First-principles data

1. clean Co(0001), surface Co atom (bonded to H and 9 Co, and to C of the adsorbate; level with the adsorbate-free surface's top heavy atom; one of 2 alike) beside intact adsorbed MgCp2, surface coverage 1.19 nm⁻²: RPBE ΔSCF on r2SCAN+rVV10 geometries (remark: its lab check passed, but had no case like this; partly dissociated, with a bond stretched by over 18%; at best metastable, as a reacted form is lower; about the mean of a spin-split line) Co 2p3/2 core-level shift with respect to the substrate line -0.16 eV